DFT results

1. TiCo4Ge3 in I4/mmm, tetragonal: PET-OMat-S (machine-learned potential) shear modulus (Hill average) 38.88 GPa, Young's modulus (Hill average) 107.8 GPa, elastic constant C11 225.9 GPa, elastic constant C12 101.4 GPa, elastic constant C13 145.1 GPa, elastic constant C33 186.3 GPa
2. A15 V3Au in Pm-3n, cubic, +1% [001] uniaxial strain: MS-PBEl density of states within about 0.2 eV of the Fermi level 1.580 states/eV per atom, energy relative to the unstrained cell 1.216 meV/atom, uniaxial stress, positive in tension 2.607 GPa
3. Mo2VS3Se3 in Cm, monoclinic: rev-vdW-DF2 density of states within about 0.2 eV of the Fermi level 0.425 states/eV per atom
4. Mo2Re2S7Se in P3m1, trigonal, external pressure of 1.5 GPa: rVV10 density of states within about 0.4 eV of the Fermi level 0.556 states/eV per atom
5. TaPt6Sn in P4/mmm, tetragonal, under biaxial strain of -3% in the (001) plane: PET-OMat-S (machine-learned potential) energy relative to the unstrained cell 28.85 meV/atom, mean in-plane stress, positive in tension -10.01 GPa
6. YBa2Ag3O6 in P4/mmm, tetragonal, external pressure of 16 GPa: PBEsol volume 14.5 Å³ per atom
7. PbTi3O7 in P21/m, monoclinic, -2% [100] uniaxial strain: HSEsol theoretical band gap 3.22 eV
8. TiTa4 in Fmmm: SevenNet-0 (machine-learned potential) formation energy 0.00 eV per atom